First-principles data

## VMnN in I-4m2
GGA-PBE results
remark: doubtful
density of states within about 0.2 eV of the Fermi level: 0.657 states/eV per atom
spin polarisation near the Fermi level: 2.84 %
largest spin moment on one atom: 2.164 μB